First-principles data

- a-InGaO (In:Ga = 2:1), In atom (with a share of the trapped electrons; neighbours O at 2.10, 2.17, 2.27 and 2.37 Å; nearest metal In at 2.97 Å; 1.59 Å from the defect) at an O vacancy with one H 4.1 Å away (charge -1; as H on metal; the missing O was bonded to 1 In and 2 Ga; the metals nearest to the vacant site are In at 1.6 Å, In at 1.6 Å, In at 2.9 Å, In at 3.2 Å and Ga at 3.5 Å): LAK on r²SCAN geometries (remark: such values missed their lab check, which had only other elements; a learned potential made the glass; metals trap two of the electrons, and in HSE06 such forms are almost never as stable as charge +1) quadrupole coupling C_Q of ¹¹⁵In 180 MHz, field-gradient asymmetry η 0.36
- a-InZnO (In:Zn = 2:1), In atom (bonded to 6 O at 2.08 to 2.32 Å), quenched sample no. 8, free of defects: HSE06 on r²SCAN geometries (remark: such values missed their lab check, which had only other elements; a learned potential made the glass) quadrupole coupling C_Q of ¹¹⁵In -90 MHz
- amorphous In-Zn oxide (In:Zn = 5:1), In atom (bonded to 6 O; 3.84 Å from the defect) at interstitial H (charge -1; as H on metal; nearest metals Zn at 1.7 Å, In at 2.2 Å, In at 2.4 Å, Zn at 3.1 Å and In at 3.1 Å): r²SCAN (remark: such values missed their lab check, which had only other elements; a learned potential made the glass; usually not the lowest form at this charge; includes a lasting rearrangement of the glass) quadrupole coupling C_Q of ¹¹⁵In -277 MHz, field-gradient asymmetry η 0.48